AgCl (No. 136), (100) surface, 14.1 Å film; HSE12; calculated band gap: 2.89 eV [measured: bulk AgCl (Fm-3m): band gap = 3.25 eV (0 K, indirect)]